Simulation summary

At the PBE level, tantalum pentoxide (Cm, no. 8) (uniaxially strained by -1.6% along [001]) shows an a-axis lattice constant of 12.75 Å, a b-axis lattice constant of 7.073 Å, a c lattice constant of 7.094 Å, a crystallographic density Dx of 8.034 g/cm³, an average distance from each atom to its closest neighbor of 1.947 Å and a minimum first-shell coordination distance d_min of Ta of 1.866 Å. In the lab, unstrained Ta2O5 (phase not stated) shows a density of 8.2 g/cm³ (given as specific gravity).